First-principles data

- Fe1 Rh2 Sn1 [I4/mmm, No. 139], (100) slab, 4.1 Å film: HSE03 DOS within ~0.2 eV of E_F 0.570 states/eV per atom, near-E_F spin polarization -25.93 %, largest single-site spin moment (m_max) 3.688 μB
- Ag7 Pt3, (110) slab, about 9 Å thick ({111} on the underlying cubic axes): r²SCAN DOS within ~0.2 eV of E_F 0.455 states/eV per atom
- Ge1 Ru1 Si1 [P4/nmm, No. 129], (001) slab, 10.7 Å film: GGA-PBEsol (remark: doubtful) DOS within ~0.2 eV of E_F 0.322 states/eV per atom
- Ag1 Cu1 Mg4 [I422, No. 97], (100) slab, 16.2 Å film: r²SCAN DOS within ~0.2 eV of E_F 0.379 states/eV per atom
- BaPdAlSi2 [I-4m2]: GGA-PBEsol DOS within ~0.2 eV of E_F 0.269 states/eV per atom, G_VRH 50.97 GPa, aggregate Young's modulus Y (VRH) 128.1 GPa, elastic modulus C11 149.8 GPa, elastic modulus C12 52.10 GPa, elastic modulus C13 60.88 GPa
- Ca2Mg5Y [I4/mmm], (100) surface, 8.0 Å film: r²SCAN (remark: doubtful) DOS within ~0.2 eV of E_F 0.729 states/eV per atom
- NbCo2Ni [R-3m], (0001) surface, 6.2 Å film: vdW-DF2 DOS within ~0.2 eV of E_F 1.032 states/eV per atom, near-E_F spin polarization -49.81 %, largest single-site spin moment (m_max) 0.650 μB
- Ba1 Bi1 Pd1 Sb1 [Cmcm, No. 63]: r²SCAN DOS within ~0.2 eV of E_F 0.325 states/eV per atom
- Ba1 Ga2 Ni3 [P-1, No. 2], (100) slab, 8.2 Å film: HSE DOS within ~0.2 eV of E_F 0.392 states/eV per atom
- Sc3Zr2Co2 [C2/m]: BEEF-vdW DOS within ~0.2 eV of E_F 1.096 states/eV per atom
- Ru1 Sn2 Y1, (001) slab, about 11 Å thick (on the ordered crystal's own axes): WC DOS within ~0.2 eV of E_F 0.583 states/eV per atom
- Mg2 Si1 Zn1 [Amm2, No. 38]: BLYP DOS within ~0.2 eV of E_F 0.280 states/eV per atom, mean Fermi velocity ⟨v_F⟩ 8.596 10⁵ m/s
- Ni1 Sn1 [P63/mmc, No. 194], (11-20) slab, 13.7 Å film: r2SCAN-L DOS within ~0.2 eV of E_F 0.562 states/eV per atom
- Pd1 Ta1 [P4/nmm, No. 129], (100) slab, 6.6 Å film: MS1 DOS within ~0.2 eV of E_F 1.231 states/eV per atom
- Ba3 Cl2 Sn1 [Immm, No. 71]: MS-B86bl DOS within ~0.2 eV of E_F 0.191 states/eV per atom
- Au2Sb [P63/mmc], (11-20) surface, 6.2 Å film: r2SCAN+SOC DOS within ~0.2 eV of E_F 0.545 states/eV per atom
- Sb1 Sc2 Te1 [R3m, No. 160], (11-20) slab, 6.0 Å film: GGA-PBEsol DOS within ~0.2 eV of E_F 0.672 states/eV per atom
- Cr1 Pd4 [I4/m, No. 87]: GGA-PBEsol (remark: not the ground state) DOS within ~0.2 eV of E_F 1.290 states/eV per atom, near-E_F spin polarization 57.99 %, G_VRH 62.74 GPa, aggregate Young's modulus Y (VRH) 169.3 GPa, elastic modulus C11 259.1 GPa, elastic modulus C12 141.5 GPa
- Mg13 Mn1 [C2/m, No. 12], (110) slab, 14.2 Å film: HSE (remark: not the ground state) DOS within ~0.2 eV of E_F 0.358 states/eV per atom, largest single-site spin moment (m_max) 4.208 μB
- Ti3MoIr2 [Cmmm], (100) surface, 8.7 Å film: SG4 DOS within ~0.2 eV of E_F 0.759 states/eV per atom
- La1 Ni1 Si1 Sn1 [Cmcm, No. 63], (001) slab, 6.5 Å film: SOGGA DOS within ~0.2 eV of E_F 0.891 states/eV per atom
- MgGa [P-6m2], (11-20) surface, 9.5 Å film: HSE (remark: doubtful) DOS within ~0.2 eV of E_F 0.328 states/eV per atom
- Ni3 Sc2 Si1 [P63/mmc, No. 194], (10-10) slab, 8.6 Å film: HSE12 DOS within ~0.2 eV of E_F 0.436 states/eV per atom
- Rh1 Sr1 Zn1 [P4/nmm, No. 129], (100) slab, 11.2 Å film: r²SCAN (remark: doubtful) DOS within ~0.2 eV of E_F 0.482 states/eV per atom
- Mg1 Sc4 Y1 [P4/mmm, No. 123]: HSE DOS within ~0.2 eV of E_F 1.120 states/eV per atom
- Pd4 Rh1 Ti5 [P4/mmm, No. 123], (110) slab, 8.0 Å film: HSE DOS within ~0.2 eV of E_F 0.907 states/eV per atom
- Ga4 Rh5 Ta1 [P4/mmm, No. 123], (110) slab, 4.1 Å film: HSE DOS within ~0.2 eV of E_F 0.255 states/eV per atom
- Cs2IrCl4Br2 [I4/mmm], (100) surface, 3.7 Å film: GGA-PBEsol DOS within ~0.2 eV of E_F 0.965 states/eV per atom, near-E_F spin polarization -82.38 %, largest single-site spin moment (m_max) 0.542 μB
- C1 Ge1 Pb1 [P-3m1, No. 164], (11-20) slab, 3.9 Å film: GGA-PBEsol (remark: doubtful) DOS within ~0.2 eV of E_F 0.210 states/eV per atom
- Cu1 Hf4 Zn1 [P4/mmm, No. 123], (110) slab, 4.5 Å film: r²SCAN DOS within ~0.2 eV of E_F 1.231 states/eV per atom
- Au2 Ge2 Sr3, (001) slab, about 14 Å thick (on the ordered crystal's own axes), with Ca for the outermost Sr: r²SCAN DOS within ~0.2 eV of E_F 0.794 states/eV per atom
- Mn1 Pt2 Sc1 [I4/mmm, No. 139], (100) slab, 6.1 Å film: GGA-PBEsol DOS within ~0.2 eV of E_F 0.646 states/eV per atom, near-E_F spin polarization -20.27 %, largest single-site spin moment (m_max) 4.157 μB